Simulation summary

Co7 Ir1 Ni2 in C2/m; DFT-r2SCAN; Co-3d N(E_F) per eV per Co atom: 0.91; Ni-3d N(E_F) per eV per Ni atom: 0.88; Ir-5d N(E_F) per eV per Ir atom: 0.71
B4 Rh4 Tb1 in P4₂/nmc; DFT-r2SCAN; Tb-5d N(E_F) per eV per Tb atom: 0.58; Rh-4d N(E_F) per eV per Rh atom: 0.56; B-2p N(E_F) per eV per B atom: 0.27
Ag6 Al1 Mg5 in Immm; DFT-r2SCAN; Ag-4d N(E_F) per eV per Ag atom: 0.029; Al-3p N(E_F) per eV per Al atom: 0.41
Ga1 La2 Zn2 in C2/m; DFT-r2SCAN; La-5d N(E_F) per eV per La atom: 0.85; La-4f N(E_F) per eV per La atom: 0.091; Zn-3d N(E_F) per eV per Zn atom: 0.010; Ga-4s N(E_F) per eV per Ga atom: 0.018; Ga-4p N(E_F) per eV per Ga atom: 0.31
Mn2FeGe in P4/mmm; DFT-r2SCAN; Mn-3d N(E_F) per eV per Mn atom: 0.54; Fe-3d N(E_F) per eV per Fe atom: 0.73; Ge-4s N(E_F) per eV per Ge atom: 0.033; Ge-4p N(E_F) per eV per Ge atom: 0.30
Co1 Sn3 V12 in Pmmm; DFT-r2SCAN; V-3d N(E_F) per eV per V atom: 1.16; Co-3d N(E_F) per eV per Co atom: 0.55; Sn-5s N(E_F) per eV per Sn atom: 0.014; Sn-5p N(E_F) per eV per Sn atom: 0.15
C4 Hf1 Nb2 Ti1 in P2/m; DFT-r2SCAN; Hf-5d N(E_F) per eV per Hf atom: 0.21; Ti-3d N(E_F) per eV per Ti atom: 0.44; Nb-4d N(E_F) per eV per Nb atom: 0.53; C-2p N(E_F) per eV per C atom: 0.16
La1 Si3 in Cmcm; DFT-r2SCAN; La-5d N(E_F) per eV per La atom: 0.46; La-4f N(E_F) per eV per La atom: 0.064; Si-3p N(E_F) per eV per Si atom: 0.26
Cl1 Zr1 in P-3m1; r2SCAN+rVV10; Zr-4d N(E_F) per eV per Zr atom: 0.71; Cl-3p N(E_F) per eV per Cl atom: 0.018
Ag1 Ni2 Sc2 in P4/mbm; DFT-r2SCAN; Sc-3d N(E_F) per eV per Sc atom: 0.92; Ni-3d N(E_F) per eV per Ni atom: 0.37; Ag-4d N(E_F) per eV per Ag atom: 0.047
Cu5 Pd1 in C2/m; DFT-r2SCAN; Pd-4d N(E_F) per eV per Pd atom: 0.21; Cu-3d N(E_F) per eV per Cu atom: 0.11
Pd2 Si1 Sr1 in Cmcm; DFT-r2SCAN; Sr-4d N(E_F) per eV per Sr atom: 0.29; Pd-4d N(E_F) per eV per Pd atom: 0.22; Si-3p N(E_F) per eV per Si atom: 0.50
Al1 Ru2 in Cmcm; DFT-r2SCAN; Ru-4d N(E_F) per eV per Ru atom: 0.98; Al-3p N(E_F) per eV per Al atom: 0.13
Co1 Cu1 Ge1 Ni1 in F-43m; DFT-r2SCAN; Co-3d N(E_F) per eV per Co atom: 0.43; Ni-3d N(E_F) per eV per Ni atom: 0.32; Cu-3d N(E_F) per eV per Cu atom: 0.13; Ge-4s N(E_F) per eV per Ge atom: 0.027; Ge-4p N(E_F) per eV per Ge atom: 0.21
Ga1 La2 N1 Sr1 in P4/mmm; r2SCAN+rVV10; Sr-4d N(E_F) per eV per Sr atom: 0.34; La-5d N(E_F) per eV per La atom: 0.57; La-4f N(E_F) per eV per La atom: 0.048; Ga-4s N(E_F) per eV per Ga atom: 0.009; Ga-4p N(E_F) per eV per Ga atom: 0.90; N-2p N(E_F) per eV per N atom: 0.029
Sr5AgGa2 in I4/mcm; DFT-r2SCAN; Sr-4d N(E_F) per eV per Sr atom: 0.59; Ag-4d N(E_F) per eV per Ag atom: 0.021; Ga-4s N(E_F) per eV per Ga atom: 0.010; Ga-4p N(E_F) per eV per Ga atom: 0.72
Al8 Ce1 Cu4 in I4/mmm; DFT-r2SCAN; Ce-5d N(E_F) per eV per Ce atom: 0.45; Ce-4f N(E_F) per eV per Ce atom: 0.83; Cu-3d N(E_F) per eV per Cu atom: 0.068; Al-3p N(E_F) per eV per Al atom: 0.16
Hf1 N4 Nb1 Y2 in P2/m; DFT-r2SCAN; Y-4d N(E_F) per eV per Y atom: 0.24; Hf-5d N(E_F) per eV per Hf atom: 0.34; Nb-4d N(E_F) per eV per Nb atom: 1.21; N-2p N(E_F) per eV per N atom: 0.11
A15 Nb₃Ga; DFT-r2SCAN; Nb-4d N(E_F) per eV per Nb atom: 1.72; Ga-4s N(E_F) per eV per Ga atom: 0.048; Ga-4p N(E_F) per eV per Ga atom: 0.49
Au1 Mg6 Pd2 in P4₂/mnm; DFT-r2SCAN; Pd-4d N(E_F) per eV per Pd atom: 0.11; Au-5d N(E_F) per eV per Au atom: 0.038
Mn3 Ru3 V2 in R3m; DFT-r2SCAN; V-3d N(E_F) per eV per V atom: 0.58; Mn-3d N(E_F) per eV per Mn atom: 0.50; Ru-4d N(E_F) per eV per Ru atom: 0.48
Al2 In1 Pt8 in C2/m; DFT-r2SCAN; Pt-5d N(E_F) per eV per Pt atom: 0.60; In-5s N(E_F) per eV per In atom: 0.061; In-5p N(E_F) per eV per In atom: 0.23; Al-3p N(E_F) per eV per Al atom: 0.21
Ag8 Au1 Pd2 in C2/m; DFT-r2SCAN; Pd-4d N(E_F) per eV per Pd atom: 0.29; Ag-4d N(E_F) per eV per Ag atom: 0.043; Au-5d N(E_F) per eV per Au atom: 0.055
As4 Ba5 Sr1 in Immm; r2SCAN+rVV10; Ba-5d N(E_F) per eV per Ba atom: 0.005; Sr-4d N(E_F) per eV per Sr atom: 0.003; As-4s N(E_F) per eV per As atom: 0.001; As-4p N(E_F) per eV per As atom: 0.037
Ca4 Ga1 In2 in R-3m; DFT-r2SCAN; Ca-3d N(E_F) per eV per Ca atom: 0.33; In-5s N(E_F) per eV per In atom: 0.007; In-5p N(E_F) per eV per In atom: 1.25; Ga-4s N(E_F) per eV per Ga atom: 0.12; Ga-4p N(E_F) per eV per Ga atom: 0.13
O10 P3 Sn2 in P2₁/m; DFT-r2SCAN; Sn-5s N(E_F) per eV per Sn atom: 0.49; Sn-5p N(E_F) per eV per Sn atom: 0.078; P-3p N(E_F) per eV per P atom: 0.016; O-2p N(E_F) per eV per O atom: 0.054
Al2 Co1 Cr1 Ir2 V2 in P-4m2; DFT-r2SCAN; V-3d N(E_F) per eV per V atom: 0.61; Cr-3d N(E_F) per eV per Cr atom: 0.78; Co-3d N(E_F) per eV per Co atom: 0.12; Ir-5d N(E_F) per eV per Ir atom: 0.28; Al-3p N(E_F) per eV per Al atom: 0.073
Ti2Ta8Ir in C2/m; DFT-r2SCAN; Ti-3d N(E_F) per eV per Ti atom: 1.50; Ta-5d N(E_F) per eV per Ta atom: 0.89; Ir-5d N(E_F) per eV per Ir atom: 0.24
Fe1 V1 W1 in P4/nmm; DFT-r2SCAN; V-3d N(E_F) per eV per V atom: 0.41; W-5d N(E_F) per eV per W atom: 0.27; Fe-3d N(E_F) per eV per Fe atom: 0.29
Mg1 Pa3 Rb3 S8 in R-3m; r2SCAN+rVV10; Pa-6d N(E_F) per eV per Pa atom: 0.70; Pa-5f N(E_F) per eV per Pa atom: 1.47; S-3p N(E_F) per eV per S atom: 0.063
Hf4 In5 Rh2 in P2/m; DFT-r2SCAN; Hf-5d N(E_F) per eV per Hf atom: 0.54; Rh-4d N(E_F) per eV per Rh atom: 0.33; In-5s N(E_F) per eV per In atom: 0.025; In-5p N(E_F) per eV per In atom: 0.19
SrAg in Pnma; DFT-r2SCAN; Sr-4d N(E_F) per eV per Sr atom: 0.59; Ag-4d N(E_F) per eV per Ag atom: 0.024